LaGeBO5 (P31), Ge vacancy, in the growth that favours it most; r2SCAN with HSE06 band edges; ΔEf(q = +2) with the Fermi energy at the VBM 1.95 eV; ΔEf(q = +1) with the Fermi energy at the VBM 3.32 eV; ΔEf(q = 0) with the Fermi energy at the VBM 5.25 eV; ΔEf(q = -1) with the Fermi energy at the VBM 7.54 eV; ΔEf(q = -2) with the Fermi energy at the VBM 9.85 eV; ΔEf(q = -3) with the Fermi energy at the VBM 12.66 eV
β1-Ni3Si, neutral vacant Ni site (VNi), in the nickel-rich limit; r2SCAN; energy of formation with atoms fixed at their unrelaxed positions 1.67 eV; change in total magnetic moment 0.0 μB